Computed values

vdW-DF3-opt2 run on Pd2Au6Al(100) (space group C2/m, No. 12), 7.0 Å thick film finished: vacuum work function = 5.26 eV